DFT results

the reaction MoCl5* + Si* → MoCl4* + SiCl* on Mo(110) precovered with 10.7 Si per nm² (1.12 nm² cell) was studied in RPBE//rev-vdW-DF2 (remark: an adsorbed state may be short-lived; it may split as it lands; the saddle has no imaginary mode on a rigid slab; the barrier may be too low, as DFT didn't follow the whole path; DFT didn't follow the whole path), where its transition-state energy relative to the separately adsorbed reactants equals 0.86 eV.

the CH2CH* + O* → CH2C* + OH* step on the (10-11) surface of Ru was studied in RPBE//rev-vdW-DF2, where its transition-state energy relative to the separately adsorbed reactants equals 1.16 eV.